With r2SCAN, we obtain for CaCo2P2 (space group I4/mmm) a calculated band gap of 0.0 eV.
With r2SCAN, we obtain for MnCoNiAl (space group Pmmm) a calculated band gap of 0.0 eV.
With r2SCAN, we obtain for YAg2ScO4 (space group P2/c) a calculated band gap of 2.7 eV.
With r²SCAN+rVV10, we obtain for AcSbS$_{3}$ (space group P2$_{1}$2$_{1}$2$_{1}$) a calculated band gap of 1.6 eV.